{"formula": "CuPS3", "sg": "No. 136", "case": "under 4 GPa", "xc": "PBEsol", "atomic volume [Å³ per atom]": 18.1}
{"formula": "AlGa3P2Sb2", "sg": "No. 5", "case": "(100) in-plane biaxial strain of -3%", "xc": "PET-OMAD-S (machine-learned potential)", "atomic volume [Å³ per atom]": 23.2}
{"formula": "ordered Ga0.5Al0.5N", "sg": "No. 166", "case": "under 4 GPa", "xc": "r2SCAN-L", "atomic volume [Å³ per atom]": 8.7}
{"formula": "MgHg3Te4", "sg": "P-43m", "xc": "HSE06", "atomic volume [Å³ per atom]": 35.0}